Calculated properties

At the vdW-DF3-opt1 level, a (11$\bar{2}$0)-oriented surface of trigonal La$_3$N$_2$S (space group P$\bar{3}$m1, trigonal) (5.7 Å film) shows a workfunction of 2.5 eV.
At the HSE06 level, an Au dopant on a Rh site (AuRh) in rhombohedral Y$_2$Ir$_3$Rh (space group R$\bar{3}$m, rhombohedral) (1 in 4) (remark: doubtful: it includes the strain energy of another functional's geometry) shows a substitution energy E$_{sub}$ of 0.8 eV.
At the PBEsol level, a P dopant on a S site (PS) in tetragonal Cs$_2$WSBr$_5$ (space group I4mm, tetragonal) (1 in 4) (remark: doubtful: the average over energy may be far from the value at the Fermi level itself, and can even change the other way) shows an electronic DOS in a window of about ±0.4 eV centered on the Fermi energy of 0.378 states/eV per atom.
According to HSE03, cubic Sr$_2$TiRuO$_6$ (space group Fm$\bar{3}$m, cubic) has a mean atomic volume of 12 A^3/atom.
At the HSE12s level, a (110)-oriented surface of tetragonal Ti$_2$Pt$_2$GaSb (space group I$\bar{4}$2d, tetragonal) (10.7 Å film) shows a theoretical E$_g$^dir of 0.244 eV.
At the PBEsol level, a (10-10) film of WTi2O6 (about 13 Å thick (on the ordered crystal's own axes), with Mo for the outermost Ti) shows an electronic DOS in a window of about ±0.2 eV centered on the Fermi energy of 0.560 states/eV per atom, a near-E$_F$ spin polarization of 4.40 % and a largest local spin magnetic moment μ$_{spin}$ of 0.086 μ_B.
According to PBEsol, neutral Se on the S site (SeS) (site 3 of 9) in a sheet of HfSn$_4$S$_9$Se (30-atom cell) has a theoretical largest energy gap near the Fermi level of 0.495 eV and a theoretical E$_{LUMO}$ − E$_{HOMO}$ of 0.495 eV.
At the PBEsol level, a (100)-oriented surface of tetragonal Mg$_2$Rh$_2$Al (space group P4/mbm, tetragonal) (12.6 Å film) shows a workfunction of 3.8 eV.
According to PET-OMat-S (machine-learned potential), hexagonal La$_2$RuIr$_3$ (space group P6$_3$/mmc, hexagonal) has a compression modulus of 159 GPa.
At the PET-OMAD-S (machine-learned potential) level, a Cd dopant on a Cu site (CdCu) in tetragonal Zr$_2$CuS$_4$ (space group I4$_1$/amd, tetragonal) (1 in 4) shows a substitution energy E$_{sub}$ of 0.5 eV.
According to DD-RSH-CAM, Fr3KBr4 (space group Cmmm) has a theoretical band gap of 6.8 eV.
According to HSE06, Rb5AuO2Te (space group P4/mmm) has a mean atomic volume of 34 A^3/atom.
At the MACE-MPA-0 (machine-learned potential) level, ScHfRuCo (space group F-43m) shows a polycrystalline longitudinal sound velocity of 5.096 km s⁻¹, an isotropic aggregate V$_S$ of 2.775 km s⁻¹ and an elastic-constant Debye temperature T$_D$ of 364.9 K.
At the PBEsol level, W2MoN3 (space group P1) shows an electronic DOS in a window of about ±0.4 eV centered on the Fermi energy of 0.530 states/eV per atom.
According to HLE16, trigonal AlPSiS (space group P3m1, trigonal) has an effective mass of electrons of 0.50 mₑ.
At the r²SCAN level, a Pt dopant on a Ge site (PtGe) in Heusler MnCo$_2$Ge (1 in 8) shows a lattice constant a of 5.715 Å, an average distance from the impurity site to the 8 nearest atoms of 2.515 Å and a change in cell volume per atom of 1.560 %.
At the Hartree-Fock level, cubic NaAg$_3$ZrSe$_4$ (space group P$\bar{4}$3m, cubic) shows a Voigt–Reuss–Hill shear modulus of 5.89 GPa, an E$_{Hill}$ of 15.57 GPa, a C11 of 30.93 GPa, a C12 of 6.44 GPa, a C44 of 3.43 GPa and a Poisson's ratio (Voigt–Reuss–Hill average) of 0.322.
According to HSE06, an Au dopant on a Ni site (AuNi) in monoclinic Rb$_2$NiAs$_2$ (space group C2/c, monoclinic) (1 in 6) has a theoretical largest energy gap near the Fermi level of 1.281 eV and a theoretical E$_{LUMO}$ − E$_{HOMO}$ of 0.000 eV.
At the r2SCAN+rVV10 level, a (100)-oriented surface of orthorhombic MgNiSn$_2$ (space group Cmmm, orthorhombic) (11.5 Å film) (remark: doubtful: it includes the strain energy of another functional's geometry) shows a surface energy of 1.0 J/m^2.
According to HSE03, Mg6Ag5Sn (space group Immm) has an electronic DOS in a window of about ±0.4 eV centered on the Fermi energy of 0.242 states/eV per atom.
According to PBEsol, a (100)-oriented surface of tetragonal PtNi$_4$Cu$_4$ (space group I4/mmm, tetragonal) (11.4 Å film) (remark: doubtful: a missing or small moment may come from starting with too little spin, or none) has a workfunction of 4.6 eV.
According to r²SCAN, neutral Sr on the Nb site (SrNb) in double perovskite Sr$_2$CoNbO$_6$ (space group Fm$\bar{3}$m, cubic) (40-atom cell) has a M$_{tot}$ per cell of 9.001 μ_B and a largest local spin magnetic moment μ$_{spin}$ of 2.244 μ_B.
According to vdW-DF-cx, monoclinic Ga$_2$AlAsS$_3$ (space group Cm, monoclinic) (remark: doubtful: it includes the strain energy of another functional's geometry) has a ΔH$_f$ of -0.7 eV per atom.
At the HSE06 level, a (110) slab of Pt$_4$Pd$_5$Zn$_4$ (about 14 Å thick (on the ordered crystal's own axes), with Au for the outermost Pt) shows a workfunction of 4.7 eV.
At the r²SCAN level, monoclinic Rb$_3$K$_3$Cd$_6$As$_4$P$_2$ (space group C2/m, monoclinic) shows an effective mass of electrons of 0.04 mₑ.
According to r²SCAN, Sb substituting for Sn in Au7AgIn2Sn2 (space group C2/m) (1 in 4) has a lattice constant a of 5.619 Å, a cell length b of 5.618 Å, a lattice parameter c of 17.29 Å, an average distance from the impurity site to the 5 nearest atoms of 2.834 Å and a change in cell volume per atom of 0.224 %.
According to HSE06, a Cr dopant on a Zn site (CrZn) in tetragonal Zn$_2$SiO$_4$ (space group I$\bar{4}$2d, tetragonal) (1 in 12) has a lattice constant a of 7.073 Å, a lattice parameter c of 6.441 Å, an average distance from the impurity site to the 4 nearest atoms of 2.026 Å and a change in cell volume per atom of 0.747 %.
According to r²SCAN, a neutral Se interstitial in BaSc2Se4O12 (space group P-1) (38-atom cell) has a largest displacement of a host atom of 1.150 Å.
At the r²SCAN level, Ba2Sc2Au2Te5Se (space group Pm) shows a ΔH$_f$ of -1.4 eV per atom.
According to HSE06, orthorhombic VPd$_{11}$ (space group Cmmm, orthorhombic) has an electronic DOS in a window of about ±0.4 eV centered on the Fermi energy of 0.770 states/eV per atom.
At the HSE06 level, a neutral vacant S site (VS) (site 3 of 8) in monoclinic Cd$_3$Hg$_4$ZnS$_8$ (space group Pm, monoclinic) (32-atom cell, from the pure elements) (remark: doubtful: it includes the strain energy of another functional's geometry) shows a ΔE$_f$ of 1.8 eV.
According to r²SCAN, a neutral vacant As site (VAs) in monoclinic BaTiAs$_2$O$_8$ (space group C2/m, monoclinic) (36-atom cell) has a M$_{tot}$ per cell of 1 μ_B and a largest local spin magnetic moment μ$_{spin}$ of 0.307 μ_B.